When triclinic C20H18I4N4O2 in P-1 is calculated with r2SCAN+rVV10, the compression modulus is 18 GPa.
We ran r2SCAN+rVV10 on LiBrO3 in P21 and found that its effective hole mass mh parallel to [101] is 2.2 m0, its hole effective mass along the b axis is 3.3 m0 and its effective hole mass mh parallel to [10−1] is 7.2 m0.